DFT results

Within a mean-field microkinetic model on RPBE//rev-vdW-DF2 (worse than guessing on published processes), thermal ALD of rhodium films on Rh(211) from Rh(CH$_2$CHCH$_2$)(CO)$_2$, with H$_2$O as the second reactant (doses: 10 Pa for 2 s then 100 Pa for 10 s, with 5 s purges) (remark: this model missed its lab check; every site acts as a step edge in the model; the precursor already loosens a ligand as it lands; the model has no sink for the precursor's carbon, so any that stays limits growth; no growth of Rh, with solid C favoured; that may be false, as this functional puts deposition too far uphill; not yet steady) is found to have a net areal density of Rh atoms added per cycle at 100 °C of 0.011 atoms/nm².